DFT results

[HSE06] Sr3Sc2Cu2O5Te2 (space group I4/mmm, tetragonal): atomic volume = 17.4 Å³ per atom
[HSE12] IrRhPt10 (space group C2/m, monoclinic), +4.5% biaxial strain in the (001) plane, other dimensions held: DOS within ~0.4 eV of EF = 1.052 states/eV per atom, strain energy = 97.28 meV/atom, average in-plane stress (tensile positive) = 20.35 GPa
[HSE06] Na2GeCl4 (space group Cmmm): highest Gamma-point phonon wavenumber of the calculated cell = 220.1 cm^-1
[optPBE-vdW] ordered WS1.5Te0.5 (space group Pm, monoclinic): harmonic mean of the directional hole effective masses = 0.974 m_e
[r2SCAN-L] La2YC3O9F3 (space group Amm2, orthorhombic) (remark: doubtful): harmonic mean of the directional hole effective masses = 2.567 m_e
[r2SCAN] ordered Ba0.5Sr0.5TiO3 (space group Fm-3m, cubic): direction-averaged optical dielectric constant = 5.841, directionally averaged long-wavelength refractive index = 2.417, optical birefringence (extraordinary minus ordinary) = 0.000; vs experimental value: Ba0.5Sr0.5TiO3 (alloy, Pm-3m): electronic permittivity = 5.72 (298 K, square of refractive index, film deposited at 40% OMR, refractive index squared), refractive index = 2.45 (film, at 470 nm, 298 K)
[PBEsol] LaNi2Ga (space group P6_3/mmc, hexagonal): DOS within ~0.2 eV of EF = 0.740 states/eV per atom, GH = 38.05 GPa, VRH-averaged elastic modulus E = 100.4 GPa, C11 = 177.8 GPa, C12 = 74.16 GPa, C13 = 54.34 GPa
[LDA] ordered SnS0.2Se0.4Te0.4 (space group R-3m, rhombohedral) (remark: doubtful: it includes the strain energy of another functional's geometry): heat of formation = -0.38 eV/atom
[r2SCAN] Ag2RuBr6 (space group R-3, rhombohedral): maximum atom-resolved spin moment = 1.147 Bohr magnetons
[PBEsol] ordered In0.75Ga0.25N (space group R3m, rhombohedral): lowest Γ-point phonon frequency excluding acoustic modes (imaginary reported as negative) = 61.17 cm^-1, isotropic average of the lattice thermal conductivity tensor at room temperature = 51.84 W/mK, 300 K lattice thermal conductivity (LTC) transverse to the c axis = 57.28 W/mK, lattice thermal conductivity (κxx + κyy + κzz)/3 at room temperature with one isotope per element = 52.80 W/mK
[HSE06] Pb2CaSbBr2Cl (space group P4/mmm, tetragonal): heat of formation = -1.05 eV/atom
[r2SCAN+SOC] D019 Mg3Y: DOS within ~0.2 eV of EF = 0.753 states/eV per atom